DFT results

formula	space group	case	theory	electronic permittivity by independent particles
caesium oxide	P2_1/c, #14	gap: HSE06, wavelength: 405, thickness: 500	r2SCAN+rVV10 with independent particles and HSE06's gap	4.06
Cl6 Hg1 Zn2	C2/m, #12	gap: HSE06, wavelength: 589, thickness: 500	r2SCAN+rVV10 with independent particles and HSE06's gap	3.57
Cl13 Cu2 Rb3 Ti2	Pmm2, #25	gap: HSE06, wavelength: 589, thickness: 500	r2SCAN+rVV10 with independent particles and HSE06's gap	4.84
Br6 Mg1 Pb1 Rb2	C2/m, #12	gap: HSE06, wavelength: 589, thickness: 500	r2SCAN with independent particles and HSE06's gap	3.63
Fe1 H6 Sr2	Fm-3m, #225	gap: G0W0, wavelength: 589, thickness: 500	r2SCAN with independent particles and G0W0's gap	3.90
Cs2LiIr(CN)6	Fm-3m	gap: HSE06, wavelength: 589, thickness: 500	r2SCAN+rVV10 with independent particles and HSE06's gap	2.92
LiGaSe2	I-42d	gap: HSE06, wavelength: 589, thickness: 500	r2SCAN with independent particles and HSE06's gap	5.48
LiMnF4	P1	gap: HSE06, wavelength: 589, thickness: 500	r2SCAN+U with independent particles and HSE06's gap	1.80
Fe1 Mn1 O2	C2/m, #12	gap: HSE06, wavelength: 589, thickness: 500	r2SCAN+U with independent particles and HSE06's gap	4.66
CsSbSe2	P21/c	gap: HSE06, wavelength: 589, thickness: 500	r2SCAN+rVV10 with independent particles and HSE06's gap	6.80
tetragonal CsPb2Br5	-	gap: HSE06, wavelength: 589, thickness: 500	r2SCAN+rVV10 with independent particles and HSE06's gap	4.65
Cu1 K1 Mn2 O6	C2/m, #12	gap: HSE06, wavelength: 589, thickness: 500	r2SCAN+U with independent particles and HSE06's gap	4.84
K2 P2 Pt1	Cmcm, #63	gap: HSE06, wavelength: 589, thickness: 500	r2SCAN+rVV10 with independent particles and HSE06's gap	8.53
YNbO4	P2/c	gap: HSE06, wavelength: 589, thickness: 500	r2SCAN with independent particles and HSE06's gap	4.42
Cs2AgP	Cmcm	gap: HSE06, wavelength: 589, thickness: 500	PBE with independent particles and HSE06's gap	6.67
Ba1 Cu1 Se3 Y1	Cmcm, #63	gap: HSE06, wavelength: 589, thickness: 500	r2SCAN+rVV10 with independent particles and HSE06's gap	6.52